According to MACE-MPA-0 (machine-learned potential), Ba2Cu2HfS5 (space group C2/m) has a Hill shear modulus of 27.98 GPa, a Young's modulus (Voigt–Reuss–Hill average) of 71.82 GPa, a polycrystalline Poisson's ratio ν (Hill average) of 0.283, a polycrystalline longitudinal sound velocity of 4.138 km s⁻¹, a transverse elastic wave velocity in the polycrystal of 2.275 km s⁻¹ and a Debye temperature from elastic wave velocities of 266.5 K.